Computed values

- BiRhF6 in R-3: GGA-PBEsol atomic volume 14.8 A^3/atom
- HgZnSSe in R3m, -1% biaxial strain in the (0001) plane: optPBE-vdW atomic volume 25.3 A^3/atom